DFT results

| Compound | Symmetry | Theory | Formation energy [eV/atom] |
|---|---|---|---|
| Y2Cu2BeSi3 | Amm2 | r²SCAN | -0.7 |